DFT results

| Crystal | Space group | System | Method | Remark | ⟨m_e*⟩ (G₀W₀) [m_0] |
|---|---|---|---|---|---|
| KNbF6 | P42/mcm | start: r²SCAN, carriers: electrons | G0W0@r2SCAN, with spin-orbit coupling where it matters, averaged at 300 K, over all directions | or more | 50 |